- CuGa2S3Br (Cm): r²SCAN ΔHf -0.76 eV per atom
- spinel MgRh2O4 (Fd-3m), temperature: 300, grain: 20: Boltzmann equation in r2SCAN mean κ_lat at T = 300 K obtained by solving the phonon Boltzmann equation with r2SCAN force constants 55.96 W/m·K, lattice contribution to the thermal conductivity along the least conducting axis at 300 K, calculated by solving the BTE with the r²SCAN functional 55.96 W/m·K, highest-to-lowest directional ratio of lattice thermal conductivity κl at 300 K obtained by solving the BTE with r2SCAN force constants 1.00, mean phonon Γ/ω at 300 K (r2SCAN BTE) 0.5 %, fraction of the phonon thermal conductivity carried by interband tunneling at 300 K (r2SCAN BTE) 1 %, r2SCAN κph at 300 K for a crystallite size of 20 nm 8.2 W/m·K